DFT results

Q: What does r²SCAN give for an O atom (bonded to 1 In, 1 Ga and 1 Zn; 1.69 Å from the defect) at interstitial H (charge +1; as a hydroxyl; nearest metals Zn at 2.4 Å, Ga at 2.5 Å, Ga at 2.5 Å, In at 2.6 Å and In at 3.0 Å) in amorphous InGaZnO4 of low density (5.53 g/cm³) (remark: such values missed their lab check; a learned potential made the glass)?
A: The quadrupole coupling C_Q of ¹⁷O is 5.84 MHz and the field-gradient asymmetry η is 0.72.